Calculated properties

At the GW (G₀W₀@r2SCAN) level, B4 MgSe shows a calculated band gap of 4.49 eV. When MgSe (zincblende, F-43m) is measured, the band gap is 4.0 eV.
At the HISS+SOC level, Al2 Ba1 Sn3 [P6/mmm] shows a calculated band gap of 0.00 eV.
At the HSE06 hybrid DFT level, CoNi7 [Fm-3m] shows a calculated band gap of 0.00 eV.
At the r2SCAN meta-GGA level, Al3 Ni1 Ru2 [P-3m1] shows a calculated band gap of 0.00 eV.
According to vdW-DF-cx, B1 Ga3 N2 P2 [P-4m2] (at the lattice parameters of Al3BN2P2) has a calculated band gap of 0.51 eV.
According to HSE06 hybrid DFT, Cu4 P10 Sn1 [R3m] has a calculated band gap of 1.04 eV.
According to r2SCAN meta-GGA, ZrScAg8 [P4/m] has a calculated band gap of 0.00 eV.
At the DFT-LDA level, S2 Zr1 [R-3m] ((0001) biaxial strain, ε = +1.5%) shows a calculated band gap of 0.69 eV. When unstrained S2 Zr1 (C6, P-3m1) is measured, the band gap is 1.68 eV (indirect).